* La3PdAg2 (Cmmm): r2SCAN distance between the nearest lanthanum and palladium atoms 3.09 Å, distance between the nearest lanthanum and silver atoms 3.24 Å